Simulation summary

LAK with a full core hole on r2SCAN geometries gives an O atom (neighbours Ga at 1.81 Å (which has 4 O), In at 2.13 Å (6 O), In at 2.20 Å (5 O), In at 2.63 Å (5 O); 2.5 Å from the defect) at an O vacancy (charge 0; the missing O was bonded to 2 In and 1 Ga; nearest metals Ga at 1.5 Å, In at 1.8 Å, In at 2.4 Å, Zn at 3.2 Å and Zn at 3.2 Å) in amorphous InGaZnO4 (cooled at 3 K/ps) (remark: such values missed their lab check; a learned potential made the glass) an O K-edge absorption onset shift relative to the same atom without the defect of -0.19 eV and a ΔE_centroid (O K-edge XAS, relative to the same atom without the defect) of -0.12 eV.
ωB97X-D3(BJ) predicts that the gas-phase protolysis Ru(CH2CHCH2)2(cod) + HI → Ru(CH2CHCH2)(cod)I + CH3CHCH2 (cod: 1,5-cyclooctadiene) has a newly formed Ru–I bond distance in product 1 of 2.67 angstrom, a Mayer bond order of the new Ru-I bond in the first product of 0.89, a partial atomic charge (Hirshfeld) on Ru in product 1 of 0.41 e, a H-C bond length in the second product (bond formed by the reaction) of 1.10 angstrom and a Mayer bond order of the new H-C bond in the second product of 0.96.
r2SCAN molecular dynamics gives the recoil ejection of HF from the surface of clean amorphous HfO2 after addition of HF at 10.0 nm⁻² (COM kick to HF along the outward normal, E_recoil = 1.57 eV, 1 F-Hf bond to slab, group's F at depth 1.84 Å from topmost atom, A_cell = 1.19 nm², T = 0 K, one run) (remark: may be off, as the trajectory didn't conserve energy well; a learned potential made the glass) a potential energy gain after 13.3 fs of 0.17 eV, a potential energy gain after 28.3 fs of 0.38 eV, a potential energy gain after 44.8 fs of 0.55 eV, a potential energy gain after 65.8 fs of 0.75 eV, a potential energy gain after 92.8 fs of 0.99 eV and a potential energy gain after 125.8 fs of 1.10 eV.
transition-state theory on RPBE//r2SCAN+rVV10 gives the reaction AlCl2* → AlCl* + Cl* (decomposition of an adsorbed fragment; the group's Cl moves to a surface Ge atom that is bonded to its site, and its Al atom bonds to a surface Ge atom that is two bonds from its site) at neighbouring atoms of two dimers in one row (Ge-AlCl2 and Ge-Cl) on (001)-(2×1) surface of Ge, clean away from the reaction site (slab model with a 2.56 nm² lateral cell) (remark: r2SCAN+rVV10 missed its lab check on barriers; a higher saddle may lie on the way; a state with two lone dangling bonds may have a lower, spin-polarized form; the surface rearranged as it relaxed) a log10 of the rate constant in s⁻¹ at 300 °C of 1.2, a log10 of the rate constant in s⁻¹ at 400 °C of 2.9 and a log10 of the rate constant in s⁻¹ at 500 °C of 4.1.
HSE06 on r2SCAN geometries predicts that an In atom (bonded to 5 O; 3.79 Å from the defect) at interstitial H (charge +1; as a hydroxyl; nearest metals Ga at 2.5 Å, In at 2.6 Å, In at 2.6 Å, In at 2.9 Å and In at 3.1 Å) in a-In–Ga–Zn–O with cation ratio In:Ga:Zn = 5:1:3 (remark: such values missed their lab check, which had only other elements; a learned potential made the glass) has a ¹¹⁵In quadrupolar coupling constant C_Q of 341 MHz.
HSE predicts that an interfacial N dangling bond backed by two Si and one Al, with F added, in Si3N4 on the polar faces of Al0.25Ga0.75N (1.1 Å into amorphous Si3N4 from interface 1 (metal-polar Al0.25Ga0.75N(0001)/Si3N4)) (remark: one site in one model) has a net spin polarization N↑ − N↓ in charge state 0 of 0.00 μB, a closest-neighbor bond length of the F atom, to N, charge state 0 of 1.441 angstrom and an IAO-based partial atomic charge on F at total charge 0 of -0.22 e.
r²SCAN predicts that the Ti_Hf–N_O complex in HfSiO4 in No. 141 (minimum-energy configuration at every charge state) (remark: not checked against measurements) has a ΔV_rel (q = +1, EF = EV) of -3.1 Å3, a charge-state +1 relaxation volume, Fermi level pinned to the conduction band edge of 0.8 Å3, a slope of defect formation energy vs. (001) biaxial tensile strain, charge state +1, Fermi level at VBM of 117 meV/%, a dE_f/dε for uniaxial stress ∥ [100] (ε > 0 in tension, q = +1, EF = E_VBM, min. over orientations) of 36 meV/% and a maximum strain derivative of the defect formation energy over orientations, uniaxial tension along [100], charge state +1, Fermi level at the VBM of 76 meV/%.
harmonic transition-state theory on rev-vdW-DF2 predicts that the reaction HfCp2NCl* → HfCp2N* + Cl* on Hf/N-terminated HfN(100) (remark: this method missed its lab check on barriers; an adsorbate's ring lies on the surface, and has nearly left its metal) has a log10 of the reverse rate constant in s⁻¹ at 300 °C, per site at unit coverages of 0.4.